First-principles data

hexagonal SiAs2O7 in P63/m, hexagonal was studied in HSE06, where its calculated min. direct gap equals 5.403 eV. Within LDA, triclinic AsI2 in P-1, triclinic is found to have a calculated min. direct gap of 1.279 eV. monoclinic sodium silver thallium sulfide (Na2AgTl3S6) in C2/m, monoclinic (ε_biax = +1.5% in the (001) plane) was studied in PBEsol (remark: doubtful: the gap is so narrow that the bands may be crossed or inverted), where its calculated min. direct gap equals 0.274 eV. Within PBEsol, triclinic SrAg2GeS2Se2 in P1, triclinic (ε_biax = -2% in the (010) plane) (remark: doubtful: the gap is so narrow that the bands may be crossed or inverted) is found to have a calculated min. direct gap of 0.094 eV. Within LDA, triclinic C14H14Cl2N2OZn in P-1, triclinic is found to have a calculated min. direct gap of 1.866 eV. trigonal bismuth telluride (Bi2Te3) in P-3m1, trigonal (ε_biax = -1% in the (0001) plane) was studied in HSE06+D3, where its calculated min. direct gap equals 1.144 eV, its hole effective mass mh* harmonically averaged over directions equals 0.434 m_e, its E_strain equals 1.484 meV per atom and its mean in-plane normal stress in the tension-positive convention equals -0.693 GPa. In experiments on unstrained Bi2Te3 (R-3m), the smallest direct gap is 0.18 eV and the hole mass is 0.21 m_e (300 K). Within HSE06, monoclinic Cd6S2Se3Te in Cm, monoclinic is found to have a calculated min. direct gap of 1.244 eV. Within BLYP, zircon-type HfSiO4 ([110] axis strained uniaxially by +0.75%) is found to have a calculated min. direct gap of 5.645 eV. Within DD-r²SCANH, orthorhombic GeH3Cl in Cmc21, orthorhombic (under 2 GPa pressure) is found to have a calculated min. direct gap of 7.564 eV. tetragonal BaCa2NP in P4/mmm, tetragonal (under 4.5 GPa pressure) was studied in HSE06, where its calculated min. direct gap equals 0.431 eV. triclinic CaGe2O5 ((001) biaxial strain, ε∥ = -2.25%, ε⊥ = 0) was studied in HSE06, where its calculated min. direct gap equals 5.059 eV, its E_strain equals 13.72 meV per atom and its mean in-plane normal stress in the tension-positive convention equals -8.453 GPa. Within HSE06, rhombohedral CdB2GeO6 in R-3, rhombohedral is found to have a calculated min. direct gap of 5.766 eV.